{"compound": "HfO₂ + 6.25 at.% Te (cation basis), orthorhombic Pbca, antipolar", "system": "cell and ions relaxed to zero stress, single Hf₃₀Te₂O₆₄ SQS cell", "method": "r2SCAN+rVV10", "mean Bader charge of Te [e]": 2.48, "mean Bader charge of Hf [e]": 2.73, "mean Bader charge of O [e]": -1.36}
{"compound": "wurtzite GaN with Sc on 25% of the cation sites", "system": "(0001) film at 0% biaxial strain, one quasi-random Ga36Sc12N48 cell", "method": "r2SCAN", "remark": "not checked against measurements", "longitudinal sound speed along c at open circuit [km/s]": 7.35}
{"compound": "reaction Al(C2H5)2(MeCp)* → Al(C2H5)(MeCp)* + C2H5* on Al/Sc-terminated Al3Sc(111)", "method": "rev-vdW-DF2", "remark": "this method missed its lab check", "activation barrier from the adsorbed reactant [eV]": 0.50, "energy of the transition state relative to the gas-phase reactant [eV]": -1.17}
{"compound": "single Li atom on freestanding h-BN monolayer with a 21.8° tilt grain boundary of pentagon-heptagon (5-7) pairs containing N-N bonds", "system": "adatom arriving from the upper side, at its relaxed position", "method": "r2SCAN+rVV10", "Bader charge of Li [e]": 0.24, "Hirshfeld moment of Li [μB]": 0.68, "net spin moment [μB]": 1, "shortest Li-N distance [Å]": 2.24}
{"compound": "amorphous Si₂N₂O functionalized with NH₂ at 1.7/nm², OH at 3.4/nm² and NH at 3.4/nm²", "system": "reaction O-H* + MoF6 → O-MoF5* + HF, simulation cell cross-section 1.18 nm²", "method": "rev-vdW-DF2//r2SCAN+rVV10", "remark": "r2SCAN+rVV10 missed its lab check on barriers; its edge-sharing tetrahedra may be unusually reactive; one patch of a glass that a learned potential made; the slab has a lower form", "transition-state energy (relative to the separated reactants) [eV]": -0.25}
{"compound": "H⁻ formation from gas-phase SiH₃(CF₃)⁻ by neutral loss of SiH₂(CF₃)", "method": "ωB97M-V//ωB97X-D3(BJ)", "remark": "not checked against measurements; the ion is at best metastable", "dissociation energy at 0 K [eV]": 2.72}
{"compound": "amorphous Si3N4 with 4.3 NH2 and 4.3 NH per nm²", "system": "reaction N-H* + LaCp3 → N-La(C5H5)2* + CpH (LaCp3 = tris(cyclopentadienyl)lanthanum), 1.16 nm² cell, gas at 10 Pa", "method": "transition-state theory on ωB97M-V//r2SCAN+rVV10", "remark": "not checked against measurements; its edge-sharing tetrahedra may be unusually reactive; one patch of a glass that a learned potential made; the slab has a lower form", "Arrhenius activation energy of desorption of the gaseous product (250 °C) [eV]": 0.53, "log10 of the rate constant of desorption of the gaseous product in s⁻¹ (250 °C)": 11.5}
{"compound": "dissociative electron attachment to gas-phase ReO₂Cl₂ yielding ReO₂Cl⁻ + Cl", "method": "PBE0-D3(BJ)//ωB97X-D3(BJ)", "remark": "not checked against measurements", "thermochemical threshold energy at 0 K [eV]": 0.90}
{"compound": "amorphous TiO₂ with 4.1 OH per 100 Å² of surface", "system": "reaction O-H* + Ru(EtCp)2 → O-Ru(EtCp)* + EtCpH (Ru(EtCp)2 = bis(ethylcyclopentadienyl)ruthenium) at a full inhibitor layer of acetylacetone (enol) (bound by Hacac + OH* → C5H7O2* + H2O; 2.0 per nm²), less one molecule per cell,, lateral cell area 1.46 nm², under 10 Pa of gas", "method": "transition-state theory on ωB97M-V//r2SCAN+rVV10", "remark": "not checked against measurements; one patch of a glass that a learned potential made; with estimated vibrations", "Arrhenius activation energy of the reaction from the adsorbed state (250 °C) [eV]": 2.89, "log10 of the rate constant of the reaction from the adsorbed state in s⁻¹ (250 °C)": -15.2, "log10 of the reverse rate constant in s⁻¹ (250 °C)": 1.0, "Arrhenius activation energy of desorption of the gaseous product (250 °C) [eV]": 0.86, "log10 of the rate constant of desorption of the gaseous product in s⁻¹ (250 °C)": 10.0, "log10 of the reaction probability per collision (250 °C)": -23.9}
{"compound": "F* on Mo(110) with 7.1 pre-adsorbed F* per nm²", "system": "cell cross-section 1.12 nm^2", "method": "rev-vdW-DF2", "remark": "the layer rearranges into a higher form than its reference, and a lower one may exist", "net Bader charge on the adsorbate [e]": -0.69, "work function change on adsorption [eV]": 0.02, "highest harmonic wavenumber of the adsorbate [cm-1]": 409}
{"compound": "amorphous In-Ga-Zn-O (In:Ga:Zn = 4:2:3)", "system": "In atom (bonded to 5 O; 3.60 Å from the defect) at an O vacancy holding one H (charge -1; as H on metal; the missing O was bonded to 1 In, 1 Ga and 1 Zn; nearest metals Ga at 1.4 Å, In at 1.8 Å, Zn at 2.2 Å, In at 3.2 Å and Zn at 3.3 Å)", "method": "HSE06 on r2SCAN geometries", "remark": "such values missed their lab check, which had only other elements; a learned potential made the glass; it may ionize in a larger cell; metals trap two of the electrons, and in HSE06 such forms are almost never as stable as charge +1", "quadrupole coupling C_Q of ¹¹⁵In [MHz]": 213}
{"compound": "tetragonal perovskite BTO", "system": "Y_{Ba} defect", "method": "DD-RSH-CAM", "remark": "the perfect host is probably unstable at 0 K; this method missed its lab check", "transition level above valence band (+1/0) [eV]": 3.65, "transition level below conduction band (+1/0) [eV]": 0.70}
{"compound": "bare W(110) slab", "system": "ZrCl4 adsorbed, simulation cell cross-section 1.13 nm²", "method": "rev-vdW-DF2//r2SCAN+rVV10", "remark": "this method missed its lab check on desorption; the adsorbed molecule has a nearly broken bond", "molecular adsorption energy (negative if bound) [eV]": -3.03}
{"compound": "gas-phase reaction HfI4 + Si(OOH)(OSiH3)3 → Hf(OOSi(OSiH3)3)I3 + HI", "system": "second reactant: a molecular model of a hydroperoxide; surface modeled: silica", "method": "r2SCAN-D4//ωB97X-D3(BJ)", "remark": "not checked against measurements; the new group bends back onto the metal, which a surface may not allow", "reaction enthalpy at 298 K [kJ/mol]": -40.6}
{"compound": "a 5-layer stack of WSe2 in AbA CaC BcB CaC AcA stacking", "system": "sites lettered from the bottom, anions in capitals", "method": "rev-vdW-DF2 with spin-orbit coupling", "remark": "not checked against measurements", "computed band gap [eV]": 0.9}
{"compound": "clean (110)-oriented RuAl surface", "system": "surface Ru atom (bonded to 6 Al and 4 Ru, and to 2 Cl of the adsorbate; 0.2 Å above the adsorbate-free surface's top heavy atom) beside reacted InCl3 (split into ClIn (on Ru) and 2 × Cl (on Al and Ru)), areal coverage of 1.00 per square nanometer", "method": "r2SCAN on r2SCAN+rVV10 geometries", "remark": "other products may be lower", "Bader charge of Ru (ground state) [e]": -1.17, "Bader charge of Ru (with the core hole, counting its charge) [e]": -1.08}